Computed values

V_Fe (q = 0) (site 1 of 5) in orthorhombic iron nickel boride Fe₇NiB₄ (Amm2) (36-atom cell, μ_i = μ_i(pure element)) was studied in r2SCAN+rVV10 (remark: doubtful: it includes the strain energy of another functional's geometry), where its E_form equals 2.05 eV.
In_As (q = 0) in orthorhombic In₃P₂As (Pmm2) (24-atom cell, μ_i = μ_i(pure element)) was studied in PET-OMat-S (machine-learned potential), where its E_form equals 2.09 eV.
A neutral H interstitial in Sr2PtPd3 (R-3m) (24-atom cell, from the pure elements) was studied in GGA-PBEsol, where its E_form equals -0.10 eV.
V_Ga (q = 0) in orthorhombic SrGa₂B₂O₇ (Cmcm) (48-atom cell, μ_i = μ_i(pure element)) was studied in r²SCAN, where its E_form equals 10.34 eV.
Within PET-OMat-S (machine-learned potential), a neutral Co vacancy (site 1 of 3) in VCo7 (P-6m2) (24-atom cell, V-rich) is found to have an E_form of 2.07 eV.
A neutral vanadium-on-Zr antisite defect in cubic ZrVMn₄ intermetallic (F-43m) (24-atom cell, μ_i = μ_i(pure element)) was studied in GGA-PBEsol, where its E_form equals 0.22 eV.
Within MACE-MPA-0 (machine-learned potential), V_La (q = 0) in rhombohedral lutetium lanthanum oxide LuLaO₂ (R-3m) (28-atom cell, μ_i = μ_i(pure element)) is found to have an E_form of 0.32 eV.
Within PET-OMat-S+D3(BJ) (machine-learned potential), V_As (q = 0) (site 4 of 5) in monoclinic In₅Al₃P₃As₅ (Pm) (32-atom cell, μ_i = μ_i(pure element)) is found to have an E_form of 3.23 eV.
Within r2SCAN+rVV10, V_W (q = 0) (next to 6 Se) in trigonal W₂MoSe₂Te₄ (P3m1) (36-atom cell, μ_i = μ_i(pure element)) is found to have an E_form of 4.41 eV.
Zr_Rh (q = 0) in tetragonal Zr₂MoRh intermetallic (P4/mmm) (32-atom cell, μ_i = μ_i(pure element)) was studied in vdW-DF3-opt2 (remark: doubtful: it includes the strain energy of another functional's geometry), where its E_form equals 1.97 eV.
Within GGA-PBEsol, V_Ga (q = 0) in trigonal Mg₃PdGa₂Al₃ intermetallic (P31m) (27-atom cell, μ_i = μ_i(pure element)) is found to have an E_form of 1.31 eV.
V_Ru (q = 0) in monoclinic lithium scandium ruthenium oxide LiSc₂RuO₆ (P2₁/c) (40-atom cell, μ_i = μ_i(pure element)) was studied in HSE (remark: not the ground state; doubtful: it includes the strain energy of another functional's geometry), where its E_form equals 11.11 eV.